We ran r2SCAN meta-GGA on antipolar orthorhombic (Pbca) Hf0.5Zr0.5O2 with Al on 6.25% of the cation sites, Si on 3.12% of the cation sites and compensating vacancies on 1.56% of the O sites (stress-free, one quasi-random Zr15Hf14Al2SiO63 cell) (remark: not checked against measurements; the polar phase is strongly distorted) and found that its energy relative to the polar Pca21 phase is 13.6 meV per formula unit.